Computed values

rVV10 gives Zn3Sb6Se2S in Cm (remark: doubtful: it relaxed to a cell whose proportions differ from the given one's by over 8%) a V/N of 30 Å3/atom.

PET-OMat-S (machine-learned potential) gives La2Zn3NiAl2 in #156 a V/N of 21 Å3/atom.